DFT results

Ca2PCl (I4_1/amd) was studied in HSE06, where its calculated smallest direct band-gap energy E_g,dir equals 2.17 eV.